Simulation summary

When In6NP3Sb2 in P3m1 is calculated with MACE-MPA-0 (machine-learned potential), the C44 is 13.68 GPa, the Voigt-Reuss-Hill Poisson ratio ν_VRH is 0.381, the Vickers hardness (empirical model) is 2.217 GPa, the longitudinal wave velocity of the polycrystalline aggregate is 3.824 km s⁻¹, the isotropic aggregate VS is 1.676 km s⁻¹ and the Debye temperature (elastic) is 186.6 K.
When GaAl2N2As in P3m1, trigonal is calculated with PET-OMat-S (machine-learned potential), the C44 is 46.39 GPa.